Calculated properties

The (010) surface of Hg2CdZnS4 (Cm) was studied in r²SCAN, where its surface formation energy equals 0.34 J m-2.
K2Ag8MnAl5F28 (P2, no. 3) was studied in r2SCAN+rVV10, where its E_f equals -2.76 eV atom⁻¹.
Ni2GeSi (P21/m) was studied in GGA-PBEsol, where its bulk modulus equals 168 GPa.
Within r²SCAN, the (21-30) surface plane of HgBe3Te4 (mercury beryllium telluride) (P63mc, no. 186) is found to have a surface formation energy of 0.25 J m-2.